Simulation summary

With r2SCAN, we obtain for hexagonal Ag₂Au₃Ba (No. 191) a mean atomic volume of 22 Å³ per atom. Calculations on hexagonal CuHfGe (No. 186) (in the unit cell of HfCuSn) with PBEsol yield a lowest zone-centre optic mode frequency (negative when imaginary) of 79.23 cm-1. With r²SCAN+rVV10, we obtain for trigonal ReWS₃Se (No. 156) a mean atomic volume of 18 Å³ per atom. Calculations on YC3O6H3 (R3m) with r2SCAN yield a formation energy of -1.6 eV/atom. With r2SCAN, we obtain for tetragonal AlGa₂Ba₂Si (No. 115) a crystallographic density D_x of 4.656 g/cm^3, a mean nearest-neighbor separation of 2.930 angstrom, a mean nearest-neighbour (NN) distance of aluminum for a coordination number of 4 of 2.708 angstrom and a mean nearest-neighbour (NN) distance of silicon for a coordination number of 4 of 2.708 angstrom. With r2SCAN, we obtain for tetragonal Al₂PtNi (No. 123) (uniaxially strained by -1.6% along [001]) a lowest zone-centre optic mode frequency (negative when imaginary) of 114.2 cm-1. With r2SCAN, we obtain for Ti2W3 (R-3m) (+1% biaxial strain in the (0001) plane) an electronic DOS in a window of about ±0.2 eV centered on the Fermi energy of 1.104 states/eV per atom, an energy difference ΔE with respect to the unstrained lattice of 3.166 meV per atom and an avg. in-plane stress (+ = tension) of 3.027 GPa. Calculations on monoclinic Pb₂K₂S₃ (No. 12) with r2SCAN yield a formation energy of -0.9 eV/atom. Calculations on tetragonal ordered CaGe₀.₅Si₀.₅N₂ (No. 82) with PBEsol yield an electron band mass of 0.35 m_e. With PBEsol, we obtain for orthorhombic Zn₂BeSSe₂ (No. 44) a v_t (polycrystal) of 2.773 km/s and a Debye temperature (elastic) of 342.5 K. With r2SCAN, we obtain for Ba2AsI (R3m) a mean atomic volume of 42 Å³ per atom. With GW (G0W0@HSE06), we obtain for Cu2InAlO4 (C2/m) a calculated minimum direct energy gap of 3.145 eV. With HSE06, we obtain for tetragonal Ti₂YN₃ (No. 139) a lowest zone-centre optic mode frequency (negative when imaginary) of 173.8 cm-1. With PBEsol, we obtain for CuPt-ordered GaAs₀.₅Sb₀.₅ ((0001) in-plane biaxial strain of +1.5%) an electronic DOS in a window of about ±0.2 eV centered on the Fermi energy of 0.039 states/eV per atom, an energy difference ΔE with respect to the unstrained lattice of 4.543 meV per atom and an avg. in-plane stress (+ = tension) of 1.829 GPa. With LDA, we obtain for tetragonal SnPt₂Sc (No. 139) an electronic DOS in a window of about ±0.2 eV centered on the Fermi energy of 0.516 states/eV per atom and an average Fermi velocity of 6.206 10⁵ m/s. Calculations on monoclinic Ag₃Pd₂ (No. 12) with r2SCAN yield a formation energy of -0.1 eV/atom. Calculations on Heusler FeCo2Ge (Fm-3m) with r²SCAN+SOC yield a magnetic moment of 1.5 μB per atom. In experiments on it, the saturation moment per atom is 1.43 μB (L2_1). Calculations on monoclinic ordered In₀.₅GaAl₀.₅NAs (No. 6) with r2SCAN yield a crystallographic density D_x of 5.502 g/cm^3, a mean nearest-neighbor separation of 2.133 angstrom, a unit cell dimension a of 6.392 angstrom, a unit-cell parameter b of 3.566 angstrom, a c lattice constant of 6.402 angstrom and a β (conventional cell) of 108.3 deg. With HSE06, we obtain for tetragonal Ru₂LaGeP (No. 107) ((001) in-plane biaxial strain of +1%) (remark: without LO-TO splitting) an ω_max(Γ) of 351 cm-1. Calculations on tetragonal ordered HgCuAs₀.₇₅P₀.₂₅ (No. 107) with HISS yield a calculated energy gap of 0.0 eV. Calculations on orthorhombic Pt₂B (No. 58) with r²SCAN+SOC yield an electronic DOS in a window of about ±0.4 eV centered on the Fermi energy of 0.316 states/eV per atom. Calculations on rhombohedral Mn₂SrBa₂O₈ (No. 166) ((0001) in-plane biaxial strain of -0.75%) with PBEsol yield a lowest zone-centre optic mode frequency (negative when imaginary) of -61.15 cm-1. With HSE06, we obtain for orthorhombic SnSrS₃ (No. 62) a calculated minimum direct energy gap of 1.514 eV. With r2SCAN, we obtain for tetragonal CuAuSrGe₂ (No. 119) an out-of-plane (c-axis) ρλ product of 10.76 10⁻¹⁶ Ω m².